Task: estimate the PBE0-D3(BJ) on r2SCAN+rVV10 geometries result for the reaction Zn-O + HF → Zn-F + H-O of one molecule with one Zn-O bond in a-Zn<sub>2</sub>SiO<sub>4</sub> (at one 2.05 Å bond picked as typical, with the attacked Zn bonded to 4 O, and the leaving O to 1 Si and 2 Zn at angles of 104° and 116° to the bond) (remark: the same calculation in r2SCAN+rVV10 missed its lab check on reaction energies; a learned potential made the glass; other bonds change too; the search is unsure in glasses with a metal).
Answer: ΔE<sub>rxn</sub> (vs. free molecule + empty glass, negative = favourable) 0.94 eV

Q: What does optB88-vdW//rev-vdW-DF2 give for the elementary step Ir(CH<sub>2</sub>CHCH<sub>2</sub>)(CO)* + * → Ir(CO)* + CH<sub>2</sub>CHCH<sub>2</sub>* on Ir(100) (remark: this method puts whole depositions too far uphill)?
A: The Δ<sub>r</sub>E for separately adsorbed species is -0.09 eV.

Task: estimate the RPBE//rev-vdW-DF2 result for conversion of surface-bound cyclo[C(CHO)CHCHCHCH] to cyclo[C(CO)CHCHCHCH] by O adatoms, with OH* as co-product, on Pt(111) (remark: not checked against measurements).
Answer: Δ<sub>r</sub>E for separately adsorbed species -0.73 eV

Task: estimate the rev-vdW-DF2//r2SCAN+rVV10 result for the etch step (*Ge)GeF3 + HF(g) → *GeH + GeF4(g) (HF breaking the last Ge-Ge back bond; once the site has reacted with 2 F2) on Ge(110) with a monolayer of F (one on each outermost Ge atom) (1.36 nm² cell) (remark: not checked against measurements; may include the relief of strain in an etched pit; other bonds change too).
Answer: overall reaction energy (isolated reactants to isolated products) -0.27 eV, ΔE (separated reactants → adsorbed products) -0.57 eV and E<sub>des</sub> of the gaseous product 0.31 eV

Q: What does RPBE//rev-vdW-DF2 give for the reaction Rh(EtCp)* + H* → Rh* + EtCpH* on Rh(100) (EtCpH: 1-ethylcyclopentadiene) (remark: this method puts whole depositions too far uphill)?
A: The Δ<sub>r</sub>E for separately adsorbed species is 1.02 eV.

Q: What does RPBE//rev-vdW-DF2 give for Ru(CO)<sub>5</sub>* + O* → Ru(CO)<sub>4</sub>* + CO<sub>2</sub>* on Ru(0001) (remark: this method puts whole depositions too far uphill; a ligand is bound by another atom than usual)?
A: The Δ<sub>r</sub>E for separately adsorbed species is 1.04 eV.

Q: What does r2SCAN+rVV10 give for the etch step (*O)2SiF2 + HF(g) + NH3(g) → (*O)SiF3 + *OH + NH3(g) (HF breaking the Si-O back bond, with NH3 as the proton's relay) on amorphous SiO2 with 4.1 OH per nm² (at a site where one Si atom starts bonded to F at 1.58, F at 1.58, O at 1.59, O at 1.61 Å, 1.45 nm² cell) (remark: not checked against measurements; one patch of a glass that a learned potential made; one site of one small amorphous model; the product is barely a minimum; the reference surface relaxed to a lower form; the surface is metastable, as it has a lower form)?
A: The ΔE<sub>rxn</sub> (separated reactants → adsorbed products, before desorption) is -1.18 eV.

Task: estimate the RPBE//rev-vdW-DF2 result for the reaction MoO2(acac)2* + O* → MoO2(CH3C(O)CHC(CH2)O)(acac)* + OH* on Mo(321) (acac: acetylacetonate) (remark: this method puts whole depositions too far uphill).
Answer: Δ<sub>r</sub>E for separately adsorbed species -0.04 eV